First-principles data

- Sc2Nb2AlC2Cl (R-3m): r2SCAN formation enthalpy -1.0 eV per atom
- Ga2AlP3 (Cc): r2SCAN formation enthalpy -0.6 eV per atom
- Ga2Ti2N (P-3m1): r2SCAN formation enthalpy -1.0 eV per atom
- TiZnSiO5 (Cc): r2SCAN formation enthalpy -2.7 eV per atom
- Sc2O2Te (P21/m): r2SCAN formation enthalpy -3.1 eV per atom
- Al4NiCs2Si2 (I4/mmm): r2SCAN+rVV10 formation enthalpy -0.2 eV per atom
- PaHoO4 (P42/mmc): r2SCAN formation enthalpy -4.0 eV per atom
- Ta4Ti6Hg4O25 (P2): r2SCAN+U formation enthalpy -2.7 eV per atom